DFT results

According to hybrid DFT (HSE06), an In-for-Cd substitution in Hg2CdSeTe2 (C2) (1-in-4 replacement) (remark: doubtful: it includes the strain energy of another functional's geometry) has a ΔE_sub of 0.7 eV.